Computed values

When orthorhombic PbSi4C in Imm2 (-2.4% axial strain in the [010] direction) is calculated with HSE, the lowest zone-center optical phonon frequency (negative if imaginary) is 61.25 cm^-1.
When cubic HfZr3C4 in Pm-3m is calculated with GGA-PBEsol, the compression modulus is 241 GPa.
When tetragonal BaPbNb2N2O4 in I4mm is calculated with MACE-MPA-0 (machine-learned potential) (remark: doubtful: it relaxed to a cell whose proportions differ from the given one's by over 8%), the highest zone-center phonon frequency of the computed cell is 861.7 cm^-1 and the mixing energy relative to PbNbNO2 and BaNbNO2 in the I4cm structure is 1.545 meV atom⁻¹.
We ran AM05 on AuZn3 in Pm-3m and found that its lowest zone-center optical phonon frequency (negative if imaginary) is 82.33 cm^-1.
We ran GGA-PBEsol on Hf3BN2 in Immm (-2.25% biaxial strain in the (001) plane) and found that its electronic density of states near the Fermi level (within about 0.2 eV) is 0.256 states/eV per atom, its strain energy is 21.26 meV atom⁻¹ and its mean in-plane stress σ∥ (positive = tensile) is -12.84 GPa.
We ran AFQMC on rhombohedral AuAlS2 in R-3m and found that its cohesive energy (E_coh) is 4.186 eV atom⁻¹.
We ran HSE on trigonal SrAg2O2 in P-3m1 (remark: doubtful) and found that its calculated VBM–CBM gap is 0.60 eV.
We ran MACE-MPA-0 (machine-learned potential) on orthorhombic Ba2AgO3 in Immm and found that its formation energy from the elements is -1.94 eV atom⁻¹.